First-principles data

compound; system; functional; remark; E(1−/1+) - E_VBM [eV]
one N atom replacing one O atom in amorphous In-Ga-Zn oxide (In:Ga:Zn atomic ratio 3:2:1); 4-fold O site, pre-defect distances 1.98/2.11 Å to Ga and 2.12/2.19 Å to In; DFT (r2SCAN); "a learned potential made the glass; not checked against measurements, and a related check on crystals missed; one site in one model"; 0.45